{"compound": "trigonal In3SeF7", "space_group": "P3m1", "system": "ultrathin sheet, 2 monolayers", "method": "LDA", "remark": "doubtful", "EA [eV]": 4.90}
{"compound": "trigonal CdCo2F6", "space_group": "P-31m", "system": "(10-10) surface plane, 13.4 Å thin film", "method": "r2SCAN+rVV10", "remark": "doubtful: the run may have ended in a false, metastable or unconverged electronic or spin state", "EA [eV]": 3.99}
{"compound": "monoclinic Ba5Bi2O2", "space_group": "C2/m", "system": "(010) surface plane, 8.3 Å thin film", "method": "PBEsol+D3", "EA [eV]": 1.39}
{"compound": "TeO3 (tellurium trioxide)", "system": "ultrathin sheet", "method": "PBEsol+D3(BJ)", "EA [eV]": 6.47}
{"compound": "trigonal CdGeTeO6", "space_group": "P312", "system": "(11-20) surface plane, 7.6 Å thin film", "method": "r²SCAN", "EA [eV]": 6.21}
{"compound": "tetragonal Mg3SnSe4", "space_group": "I-42m", "system": "(100) surface plane, 12.3 Å thin film", "method": "MS0", "EA [eV]": 5.21}
{"compound": "CdHg4S5", "space_group": "Cm", "system": "(010) surface, 8.3 Å film", "method": "LDA", "EA [eV]": 5.04}
{"compound": "tetragonal Cs2TeCl4I2", "space_group": "I4/mmm", "system": "(101) surface plane, 18.8 Å thin film", "method": "r²SCAN", "EA [eV]": 3.83}